Crystal & Space group & Case & Method & Remark & Result \\
\hline
HfO$_{2}$ (hafnium oxide) & #29 & (Va$_{O}$–Sr$_{Hf}$) defect complex, minimum-energy configuration at every charge state & r2SCAN & the supercell may bias an open shell's anisotropy; not checked against measurements & lowest principal value of the elastic dipole (positive if it expands the crystal) (charge -1, Fermi level at the valence band top) 10.0 eV; middle principal value of the elastic dipole (positive if it expands the crystal) (charge -1, Fermi level at the valence band top) 13.4 eV; highest principal value of the elastic dipole (positive if it expands the crystal) (charge -1, Fermi level at the valence band top) 16.0 eV \\
Si & - & (Pt$_{Si}$–B$_{Si}$) defect complex, minimum-energy configuration at every charge state & r2SCAN & - & lowest principal value of the elastic dipole (positive if it expands the crystal) (charge 0) -14.7 eV; middle principal value of the elastic dipole (positive if it expands the crystal) (charge 0) -14.7 eV; highest principal value of the elastic dipole (positive if it expands the crystal) (charge 0) -7.2 eV \\
cubic Y$_{2}$O$_{3}$ & #206 & Ti$_{Y}$, minimum-energy configuration at every charge state & DD-r²SCAN & the supercell may bias an open shell's anisotropy; not checked against measurements & lowest principal value of the elastic dipole (positive if it expands the crystal) (charge -1, Fermi level at the valence band top) -3.6 eV; middle principal value of the elastic dipole (positive if it expands the crystal) (charge -1, Fermi level at the valence band top) -3.6 eV; highest principal value of the elastic dipole (positive if it expands the crystal) (charge -1, Fermi level at the valence band top) -1.8 eV \\
CdTe (cadmium telluride) & - & (Va$_{Te}$–Va$_{Te}$) defect complex, minimum-energy configuration at every charge state & r2SCAN & not checked against measurements & lowest principal value of the elastic dipole (positive if it expands the crystal) (charge +2, Fermi level at the valence band top) 4.1 eV; middle principal value of the elastic dipole (positive if it expands the crystal) (charge +2, Fermi level at the valence band top) 6.2 eV; highest principal value of the elastic dipole (positive if it expands the crystal) (charge +2, Fermi level at the valence band top) 6.9 eV \\
α-Al2O3 & R-3c & interstitial C, in its lowest form at each charge & r2SCAN & a doubtful state; not checked against measurements & lowest principal value of the elastic dipole (positive if it expands the crystal) (charge -2, Fermi level at the valence band top) 3.1 eV; middle principal value of the elastic dipole (positive if it expands the crystal) (charge -2, Fermi level at the valence band top) 32.8 eV; highest principal value of the elastic dipole (positive if it expands the crystal) (charge -2, Fermi level at the valence band top) 38.2 eV \\
α-quartz SiO$_{2}$ & - & (O$_{i}$–Ge$_{Si}$) defect complex, minimum-energy configuration at every charge state & DD-r²SCAN & the supercell may bias an open shell's anisotropy; not checked against measurements & lowest principal value of the elastic dipole (positive if it expands the crystal) (charge -1, Fermi level at the valence band top) 0.4 eV; middle principal value of the elastic dipole (positive if it expands the crystal) (charge -1, Fermi level at the valence band top) 2.3 eV; highest principal value of the elastic dipole (positive if it expands the crystal) (charge -1, Fermi level at the valence band top) 7.6 eV \\
CaF2 & Fm-3m & O on F's site next to O on F's site, in its lowest form at each charge & r2SCAN & the supercell may bias an open shell's anisotropy; not checked against measurements & lowest principal value of the elastic dipole (positive if it expands the crystal) (charge +2, Fermi level at the valence band top) 5.3 eV; middle principal value of the elastic dipole (positive if it expands the crystal) (charge +2, Fermi level at the valence band top) 7.7 eV; highest principal value of the elastic dipole (positive if it expands the crystal) (charge +2, Fermi level at the valence band top) 11.4 eV \\
A-La$_{2}$O$_{3}$ & - & Pd$_{i}$, at the global minimum of its migration energy profile & r2SCAN & a rival form or path lies close; not checked against measurements & lowest principal value of the elastic dipole (positive if it expands the crystal) (charge +2, Fermi level at the valence band top) 6.1 eV; middle principal value of the elastic dipole (positive if it expands the crystal) (charge +2, Fermi level at the valence band top) 10.8 eV; highest principal value of the elastic dipole (positive if it expands the crystal) (charge +2, Fermi level at the valence band top) 20.0 eV \\
4H-SiC & #186 & pair made of a vanadium substitutional on Si and a Mg substitutional on Si, minimum-energy configuration at every charge state & HSE06 & not checked against measurements & lowest principal value of the elastic dipole (positive if it expands the crystal) (charge -1, Fermi level at the valence band top) 12.5 eV; middle principal value of the elastic dipole (positive if it expands the crystal) (charge -1, Fermi level at the valence band top) 14.3 eV; highest principal value of the elastic dipole (positive if it expands the crystal) (charge -1, Fermi level at the valence band top) 14.7 eV \\
AlAs (aluminum arsenide) & - & (Va$_{As}$–Be$_{Al}$) defect complex, minimum-energy configuration at every charge state & DD-r²SCAN & not checked against measurements & lowest principal value of the elastic dipole (positive if it expands the crystal) (charge +2, Fermi level at the valence band top) 2.8 eV; middle principal value of the elastic dipole (positive if it expands the crystal) (charge +2, Fermi level at the valence band top) 2.8 eV; highest principal value of the elastic dipole (positive if it expands the crystal) (charge +2, Fermi level at the valence band top) 4.0 eV \\
GaAs (gallium arsenide) & - & Ag$_{Ga}$, minimum-energy configuration at every charge state & r2SCAN & - & lowest principal value of the elastic dipole (positive if it expands the crystal) (charge -1, Fermi level at the valence band top) -2.1 eV; middle principal value of the elastic dipole (positive if it expands the crystal) (charge -1, Fermi level at the valence band top) 4.8 eV; highest principal value of the elastic dipole (positive if it expands the crystal) (charge -1, Fermi level at the valence band top) 4.8 eV \\
rutile GeO2 & P42/mnm & Pd on Ge's site, in its lowest form at each charge & HSE06 & the supercell may bias an open shell's anisotropy; not checked against measurements & lowest principal value of the elastic dipole (positive if it expands the crystal) (charge -1, Fermi level at the valence band top) 7.3 eV; middle principal value of the elastic dipole (positive if it expands the crystal) (charge -1, Fermi level at the valence band top) 13.8 eV; highest principal value of the elastic dipole (positive if it expands the crystal) (charge -1, Fermi level at the valence band top) 20.7 eV \\
cubic BAs & - & (Si$_{B}$–As$_{B}$) defect complex, minimum-energy configuration at every charge state & HSE06 & the pair may not be bound; not checked against measurements & lowest principal value of the elastic dipole (positive if it expands the crystal) (charge +1, Fermi level at the valence band top) 24.2 eV; middle principal value of the elastic dipole (positive if it expands the crystal) (charge +1, Fermi level at the valence band top) 26.9 eV; highest principal value of the elastic dipole (positive if it expands the crystal) (charge +1, Fermi level at the valence band top) 35.0 eV \\
beta-Ga$_{2}$O$_{3}$ & #12 & (Zn$_{Ga}$–Hf$_{Ga}$) defect complex, minimum-energy configuration at every charge state & DD-r²SCAN & not checked against measurements & lowest principal value of the elastic dipole (positive if it expands the crystal) (charge 0) 13.2 eV; middle principal value of the elastic dipole (positive if it expands the crystal) (charge 0) 15.0 eV; highest principal value of the elastic dipole (positive if it expands the crystal) (charge 0) 15.2 eV \\
AlN (aluminum nitride) & - & (C$_{N}$–C$_{N}$) defect complex, minimum-energy configuration at every charge state & HSE06 & the spin is unsure; not checked against measurements & lowest principal value of the elastic dipole (positive if it expands the crystal) (charge +2, Fermi level at the valence band top) 7.7 eV; middle principal value of the elastic dipole (positive if it expands the crystal) (charge +2, Fermi level at the valence band top) 12.5 eV; highest principal value of the elastic dipole (positive if it expands the crystal) (charge +2, Fermi level at the valence band top) 24.1 eV \\
zircon-type ZrSiO$_{4}$ & - & (N$_{O}$–F$_{O}$) defect complex, minimum-energy configuration at every charge state & HSE06 & not checked against measurements & lowest principal value of the elastic dipole (positive if it expands the crystal) (charge 0) 1.9 eV; middle principal value of the elastic dipole (positive if it expands the crystal) (charge 0) 3.0 eV; highest principal value of the elastic dipole (positive if it expands the crystal) (charge 0) 9.2 eV \\
zinc-blende ZnS & - & B$_{i}$, at the global minimum of its migration energy profile & r2SCAN & a rival form or path lies close; not checked against measurements & lowest principal value of the elastic dipole (positive if it expands the crystal) (charge -1, Fermi level at the valence band top) 7.2 eV; middle principal value of the elastic dipole (positive if it expands the crystal) (charge -1, Fermi level at the valence band top) 8.1 eV; highest principal value of the elastic dipole (positive if it expands the crystal) (charge -1, Fermi level at the valence band top) 11.1 eV \\
HfZrO$_{4}$ (hafnium zirconium oxide) & #7 & (N$_{O}$–Ga$_{Hf}$) defect complex, ordered alloy, lowest-energy configuration for each charge state & r2SCAN & not checked against measurements & lowest principal value of the elastic dipole (positive if it expands the crystal) (charge -2, Fermi level at the valence band top) -1.9 eV; middle principal value of the elastic dipole (positive if it expands the crystal) (charge -2, Fermi level at the valence band top) 4.2 eV; highest principal value of the elastic dipole (positive if it expands the crystal) (charge -2, Fermi level at the valence band top) 9.8 eV \\
cubic diamond (C) & - & (C$_{i}$–Al$_{C}$) defect complex, minimum-energy configuration at every charge state & DD-r²SCAN & - & lowest principal value of the elastic dipole (positive if it expands the crystal) (charge 0) 25.5 eV; middle principal value of the elastic dipole (positive if it expands the crystal) (charge 0) 56.1 eV; highest principal value of the elastic dipole (positive if it expands the crystal) (charge 0) 85.7 eV \\
cuprite Cu$_{2}$O & - & (Zn$_{Cu}$–Na$_{Cu}$) defect complex, minimum-energy configuration at every charge state & HSE06 & not checked against measurements & lowest principal value of the elastic dipole (positive if it expands the crystal) (charge -1, Fermi level at the valence band top) 4.8 eV; middle principal value of the elastic dipole (positive if it expands the crystal) (charge -1, Fermi level at the valence band top) 5.4 eV; highest principal value of the elastic dipole (positive if it expands the crystal) (charge -1, Fermi level at the valence band top) 6.6 eV \\
m-ZrO$_{2}$ & - & Mo$_{Zr}$, minimum-energy configuration at every charge state & HSE06 & the supercell may bias an open shell's anisotropy; not checked against measurements & lowest principal value of the elastic dipole (positive if it expands the crystal) (charge 0) -6.2 eV; middle principal value of the elastic dipole (positive if it expands the crystal) (charge 0) -5.7 eV; highest principal value of the elastic dipole (positive if it expands the crystal) (charge 0) -3.2 eV \\
ZnO (zinc oxide) & - & vanadium substitutional on Zn, minimum-energy configuration at every charge state & HSE06 & not checked against measurements & lowest principal value of the elastic dipole (positive if it expands the crystal) (charge +1, Fermi level at the valence band top) 1.1 eV; middle principal value of the elastic dipole (positive if it expands the crystal) (charge +1, Fermi level at the valence band top) 3.0 eV; highest principal value of the elastic dipole (positive if it expands the crystal) (charge +1, Fermi level at the valence band top) 3.0 eV \\
wurtzite GaN & P63mc & Li on Ga's site next to Mg on Ga's site, in its lowest form at each charge & r2SCAN & the pair may not be bound; not checked against measurements & lowest principal value of the elastic dipole (positive if it expands the crystal) (charge -2, Fermi level at the valence band top) 4.7 eV; middle principal value of the elastic dipole (positive if it expands the crystal) (charge -2, Fermi level at the valence band top) 6.3 eV; highest principal value of the elastic dipole (positive if it expands the crystal) (charge -2, Fermi level at the valence band top) 7.3 eV \\
rutile SnO$_{2}$ & #136 & (Ga$_{Sn}$–Ga$_{Sn}$) defect complex, minimum-energy configuration at every charge state & DD-r²SCAN & the supercell may bias an open shell's anisotropy; not checked against measurements & lowest principal value of the elastic dipole (positive if it expands the crystal) (charge -1, Fermi level at the valence band top) -15.8 eV; middle principal value of the elastic dipole (positive if it expands the crystal) (charge -1, Fermi level at the valence band top) -14.3 eV; highest principal value of the elastic dipole (positive if it expands the crystal) (charge -1, Fermi level at the valence band top) -3.5 eV \\
Pt & Fm-3m & Au on Pt's site next to a vacancy of Pt, in the lowest form on its migration path & PBEsol & a rival form or path lies close; this method missed its lab check & lowest principal value of the elastic dipole (positive if it expands the crystal) -9.0 eV; middle principal value of the elastic dipole (positive if it expands the crystal) -8.4 eV; highest principal value of the elastic dipole (positive if it expands the crystal) -8.2 eV \\
MgO (magnesium oxide) & - & (Li$_{Mg}$–Li$_{Mg}$) defect complex, minimum-energy configuration at every charge state & HSE06 & the supercell may bias an open shell's anisotropy; not checked against measurements & lowest principal value of the elastic dipole (positive if it expands the crystal) (charge -1, Fermi level at the valence band top) -2.1 eV; middle principal value of the elastic dipole (positive if it expands the crystal) (charge -1, Fermi level at the valence band top) 0.8 eV; highest principal value of the elastic dipole (positive if it expands the crystal) (charge -1, Fermi level at the valence band top) 3.7 eV \\
GaSb (gallium antimonide) & - & (Va$_{Sb}$–Ga$_{Sb}$) defect complex, minimum-energy configuration at every charge state & r2SCAN & not checked against measurements & lowest principal value of the elastic dipole (positive if it expands the crystal) (charge 0) -16.5 eV; middle principal value of the elastic dipole (positive if it expands the crystal) (charge 0) -5.7 eV; highest principal value of the elastic dipole (positive if it expands the crystal) (charge 0) -2.2 eV \\
HfSiO$_{4}$ & #141 & (P$_{Si}$–La$_{Hf}$) defect complex, minimum-energy configuration at every charge state & HSEsol & not checked against measurements & lowest principal value of the elastic dipole (positive if it expands the crystal) (charge -2, Fermi level at the valence band top) 29.2 eV; middle principal value of the elastic dipole (positive if it expands the crystal) (charge -2, Fermi level at the valence band top) 33.1 eV; highest principal value of the elastic dipole (positive if it expands the crystal) (charge -2, Fermi level at the valence band top) 41.2 eV \\
rhombohedral LaAlO3 & R-3c & Hf on Al's site next to interstitial H, in its lowest form at each charge & DD-r²SCAN & rough, as the host's stress is far from linear; the supercell may bias an open shell's anisotropy; not checked against measurements & lowest principal value of the elastic dipole (positive if it expands the crystal) (charge +1, Fermi level at the valence band top) 19.3 eV; middle principal value of the elastic dipole (positive if it expands the crystal) (charge +1, Fermi level at the valence band top) 25.5 eV; highest principal value of the elastic dipole (positive if it expands the crystal) (charge +1, Fermi level at the valence band top) 33.7 eV \\
beta-Si$_{3}$N$_{4}$ & - & (Ti$_{Si}$–B$_{Si}$) defect complex, minimum-energy configuration at every charge state & DD-r²SCAN & not checked against measurements & lowest principal value of the elastic dipole (positive if it expands the crystal) (charge -1, Fermi level at the valence band top) -5.3 eV; middle principal value of the elastic dipole (positive if it expands the crystal) (charge -1, Fermi level at the valence band top) 1.4 eV; highest principal value of the elastic dipole (positive if it expands the crystal) (charge -1, Fermi level at the valence band top) 3.1 eV \\
zinc-blende InP & F-43m & Si on In's site next to a vacancy of P, in its lowest form at each charge & HSE06 & the pair may not be bound & lowest principal value of the elastic dipole (positive if it expands the crystal) (charge +2, Fermi level at the valence band top) -2.3 eV; middle principal value of the elastic dipole (positive if it expands the crystal) (charge +2, Fermi level at the valence band top) -2.3 eV; highest principal value of the elastic dipole (positive if it expands the crystal) (charge +2, Fermi level at the valence band top) 1.9 eV \\